Simulation summary

10-cation-layer rutile (P42/mnm) SnO2(001) slab in vacuum, each surface carrying 1 added HF per 23 Å²
functional: r2SCAN+rVV10
remark: not checked against measurements; sensitive to the arrangement of H
deviation of the cation interplanar spacing d_7,8 from its bulk value (planes indexed from the higher-vacuum-level surface): -2.2 %
deviation of the cation interplanar spacing d_8,9 from its bulk value (planes indexed from the higher-vacuum-level surface): 3.7 %
deviation of the cation interplanar spacing d_9,10 from its bulk value (planes indexed from the higher-vacuum-level surface): -7.0 %

a free-standing (0001) film of 10 cation layers cut from wurtzite (P63mc) ZnO, 2×2 cell, with 2 × (F⁻ added on the positive face and H⁺ added on the negative face) per 36 Å² cell
functional: r2SCAN+rVV10
remark: not checked against measurements
interlayer relaxation between cation layers 7 and 8 relative to the bulk (numbered from the positive polar surface): 0.3 %
interlayer relaxation between cation layers 8 and 9 relative to the bulk (numbered from the positive polar surface): 0.3 %
interlayer relaxation between cation layers 9 and 10 relative to the bulk (numbered from the positive polar surface): 0.6 %